First-principles data

At the PET-OMat-S (machine-learned potential) level, HfW3C2N2 in R-3m, rhombohedral shows a ΔEf of -0.2 eV per atom.
At the MS0 level, Sn5Pb3Si2 in Imm2, orthorhombic (remark: doubtful: it includes the strain energy of another functional's geometry) shows a ΔEf of 0.2 eV per atom.
At the SCAN level, NbAg in P4/nmm, tetragonal shows a ΔEf of 0.2 eV per atom.
At the SevenNet-l3i5 (machine-learned potential) level, ZrPt5Ag2 in I4/mmm, tetragonal shows a ΔEf of -0.5 eV per atom.
At the PBEsol level, ordered La2Os2Al0.5Ga0.5 in C2, monoclinic shows a ΔEf of -0.2 eV per atom.
At the r2SCAN-L level, Sc5FeAg4 in P4/mmm, tetragonal (remark: doubtful: it includes the strain energy of another functional's geometry) shows a ΔEf of -0.2 eV per atom.
At the r²SCAN level, ZrVO4 in P2/c, monoclinic (FM state) shows a ΔEf of -3.2 eV per atom.
According to r²SCAN, cesium tetrafluoroantimonate(III) in C2, monoclinic has a ΔEf of -2.8 eV per atom.
According to PET-OMat-S (machine-learned potential), NbPt2Ni in I4/mmm, tetragonal has a ΔEf of -0.6 eV per atom.
At the TM level, MoIrAu in P21/m, monoclinic shows a ΔEf of 0.0 eV per atom.
At the r²SCAN level, Cs3MoO3H3 in R3 shows a ΔEf of -1.3 eV per atom.
At the PET-OMat-S (machine-learned potential) level, CsNa2Au3Sb2 in R-3m, rhombohedral shows a ΔEf of -0.4 eV per atom.